initially bare monoclinic HfO2(-111), then modified (added HBr: 0.8 per nm²), recoil ejection of Br from the surface, kick along the outward normal to the Br atom, which has 3 Br-Hf bonds to the surface and is outermost, 1.31 nm² cell at 0 K, one trajectory after a recoil of 5.594 eV / r2SCAN molecular dynamics / maximum force opposing ejection of the Br atom: 1.54 eV/Å / upward displacement of the Br atom at maximum force: 0.69 angstrom / emission angle with respect to the normal at the moment the bromine escapes the surface: 2 degrees / lateral KE of the ejected Br as it comes clear: 0.00 eV / slab kinetic energy as the Br atom clears the surface: 0.11 eV / largest slab-atom displacement at the moment the ejected Br comes clear: 0.47 angstrom